amorphous In-Ga-Zn-O (In:Ga:Zn = 1:1:4), O atom (neighbours Ga at 1.81 Å (which has 4 O), Zn at 1.95 Å (4 O), Zn at 1.95 Å (4 O)), no defects, quench #5, broadening = 1 eV, energy calibrated to expt. ZnO peak / LAK with a full core hole on r2SCAN geometries (remark: such values missed their lab check; a learned potential made the glass) / leading-edge position of the O K-edge XAS at σ_abs = 0.25 Mb 532.03 eV / intensity-weighted mean energy of the O K-edge absorption (528–548 eV) 538.43 eV / location of the 1st of 3 maxima in the O K-edge absorption cross-section 535.3 eV / O K-edge NEXAFS peak energy (2nd peak out of 3) 539.8 eV / O K-edge absorption peak energy (3rd of 3 peaks) 542.4 eV
amorphous In-Ga-O with In:Ga = 2:1, O atom (neighbours In at 2.07 Å (which has 5 O), In at 2.07 Å (5 O), In at 2.09 Å (6 O)), no defects, quench #6, broadening = 1 eV, energy calibrated to expt. ZnO peak / LAK with a full core hole on r2SCAN geometries (remark: such values missed their lab check; a learned potential made the glass) / leading-edge position of the O K-edge XAS at σ_abs = 0.25 Mb 531.46 eV / intensity-weighted mean energy of the O K-edge absorption (528–548 eV) 538.45 eV / location of the 1st of 4 maxima in the O K-edge absorption cross-section 533.2 eV / O K-edge NEXAFS peak energy (2nd peak out of 4) 538.4 eV / O K-edge absorption peak energy (3rd of 4 peaks) 543.8 eV / E_peak (O K-edge XAS, peak 4 of 4) 546.7 eV
amorphous In-Ga-Zn-O (In:Ga:Zn = 2:1:1), O atom (of a hydroxyl; neighbours Ga at 1.94 Å (which has 4 O), Zn at 2.19 Å (5 O), Zn at 2.31 Å (4 O); H at 0.973 Å; 0.97 Å from the defect) at interstitial H (charge +1; as a hydroxyl; nearest metals Zn at 2.4 Å, Ga at 2.5 Å, In at 2.7 Å, Zn at 2.8 Å and Ga at 3.1 Å), 1 eV line broadening, absolute energy scale set by the measured peak of ZnO / r2SCAN with a full core hole (remark: such values missed their lab check; a learned potential made the glass) / leading-edge position of the O K-edge XAS at σ_abs = 0.25 Mb 534.09 eV / intensity-weighted mean energy of the O K-edge absorption (528–548 eV) 539.08 eV / position of the only O K-edge absorption peak 536.3 eV
amorphous In-Ga-Zn-O (In:Ga:Zn = 1:4:1), O atom (neighbours Ga at 1.84 Å (which has 4 O), Ga at 1.88 Å (4 O), In at 2.15 Å (6 O)), no defects, quench #8, broadening = 1 eV, energy calibrated to expt. ZnO peak / r2SCAN with a full core hole (remark: such values missed their lab check; a learned potential made the glass) / leading-edge position of the O K-edge XAS at σ_abs = 0.25 Mb 532.38 eV / intensity-weighted mean energy of the O K-edge absorption (528–548 eV) 538.54 eV / location of the 1st of 2 maxima in the O K-edge absorption cross-section 534.3 eV / O K-edge NEXAFS peak energy (2nd peak out of 2) 537.9 eV
amorphous In-Ga-O with In:Ga = 3:1, O atom (neighbours In at 2.03 Å (which has 6 O), In at 2.09 Å (5 O), In at 2.16 Å (6 O)), no defects, quench #7, broadening = 1 eV, energy calibrated to expt. ZnO peak / r2SCAN with a full core hole (remark: such values missed their lab check; a learned potential made the glass) / leading-edge position of the O K-edge XAS at σ_abs = 0.25 Mb 531.20 eV / intensity-weighted mean energy of the O K-edge absorption (528–548 eV) 538.06 eV / location of the 1st of 3 maxima in the O K-edge absorption cross-section 533.1 eV / O K-edge NEXAFS peak energy (2nd peak out of 3) 537.9 eV / O K-edge absorption peak energy (3rd of 3 peaks) 542.4 eV
amorphous In-Ga-Zn-O (In:Ga:Zn = 2:1:3), O atom (neighbours Ga at 1.85 Å (which has 4 O), Zn at 1.99 Å (4 O), Zn at 2.05 Å (4 O), Zn at 2.06 Å (4 O)), no defects, quench #3, broadening = 1 eV, energy calibrated to expt. ZnO peak / r2SCAN with half a core hole (remark: such values missed their lab check; a learned potential made the glass) / leading-edge position of the O K-edge XAS at σ_abs = 0.25 Mb 532.74 eV / intensity-weighted mean energy of the O K-edge absorption (528–548 eV) 538.73 eV / location of the 1st of 3 maxima in the O K-edge absorption cross-section 535.6 eV / O K-edge NEXAFS peak energy (2nd peak out of 3) 537.4 eV / O K-edge absorption peak energy (3rd of 3 peaks) 544.1 eV
amorphous In-Ga-Zn-O (In:Ga:Zn = 2:3:1), O atom (neighbours In at 2.08 Å (which has 6 O), In at 2.09 Å (6 O), In at 2.14 Å (6 O)), no defects, quench #7, broadening = 1 eV, energy calibrated to expt. ZnO peak / r2SCAN with a full core hole (remark: such values missed their lab check; a learned potential made the glass) / leading-edge position of the O K-edge XAS at σ_abs = 0.25 Mb 531.61 eV / intensity-weighted mean energy of the O K-edge absorption (528–548 eV) 538.45 eV / location of the 1st of 2 maxima in the O K-edge absorption cross-section 533.3 eV / O K-edge NEXAFS peak energy (2nd peak out of 2) 538.5 eV
underdense amorphous InGaZnO4 of density 5.24 g/cm³, O atom (neighbours Ga at 1.83 Å (which has 4 O), In at 1.99 Å (4 O), Zn at 2.04 Å (4 O); 2.85 Å from the defect) at an O vacancy (charge 0; the missing O was bonded to 2 In and 1 Zn; nearest metals In at 1.8 Å, Zn at 2.1 Å, In at 2.5 Å, Ga at 3.1 Å and Ga at 3.6 Å), 1 eV line broadening, absolute energy scale set by the measured peak of ZnO / r2SCAN with half a core hole (remark: such values missed their lab check; a learned potential made the glass) / leading-edge position of the O K-edge XAS at σ_abs = 0.25 Mb 530.81 eV / intensity-weighted mean energy of the O K-edge absorption (528–548 eV) 538.71 eV / location of the 1st of 4 maxima in the O K-edge absorption cross-section 531.5 eV / O K-edge NEXAFS peak energy (2nd peak out of 4) 535.7 eV / O K-edge absorption peak energy (3rd of 4 peaks) 538.8 eV / E_peak (O K-edge XAS, peak 4 of 4) 540.9 eV